GaAlN2 (space group Pmc21) (-3% biaxial strain in the (001) plane, other dimensions held) was studied in PBEsol, where its strain energy per atom equals 33.51 meV atom⁻¹ and its mean in-plane stress σ_∥ (positive = tensile) equals -16.81 GPa.
Within PET-OMat-S (machine-learned potential), ordered Mg0.2Zn0.8S0.6Te0.4 (space group No. 44) (uniaxial [100] strain of +2%) is found to have a strain energy per atom of 2.072 meV atom⁻¹ and a uniaxial stress (tension positive) of 1.351 GPa.